Calculated properties

Within r2SCAN, an O atom (bonded to 2 Ga and 1 Zn; to 2 Ga and 2 Zn without the defect; 3.73 Å from the defect) at interstitial H (charge -1; as H on metal; nearest metals In at 1.8 Å, In at 2.1 Å, Zn at 3.0 Å, In at 3.1 Å and In at 3.4 Å) in amorphous mixed oxide of indium, gallium and zinc in the atomic proportions 4:1:1 (remark: not checked against measurements; a learned potential made the glass; usually not the lowest form at this charge; without the cell's charged background, about 0.2 eV higher per unit of positive charge; with the core hole its sign may differ) is found to have an initial-state O 1s binding-energy shift (relative to its element's mean in the defect-free film) of -0.09 eV and an initial-state O 1s binding-energy shift (relative to the same atom without the defect) of 0.04 eV.
Within PBEsol, one adsorbed Na atom on an W(100) substrate (remark: the same calculation in r2SCAN+rVV10 missed its lab check on metal adatoms) is found to have an adsorption energy from the free atom (negative if bound) of -2.148 eV.